Calculated properties

Q: What does MACE-MPA-0 (machine-learned potential) give for SnP in P-3m1 (remark: doubtful: it relaxed to a cell whose proportions differ from the given one's by over 8%)?
A: The formation energy is -0.01 eV/atom.